Simulation summary

PET-OMAD-S (machine-learned potential) run on W3NbSe2S6 [Pm, No. 6] (remark: doubtful: it includes the strain energy of another functional's geometry) finished: enthalpy of mixing ΔH_mix from the Pm end members NbW3Se8 and NbW3S8 = -5.764 meV/atom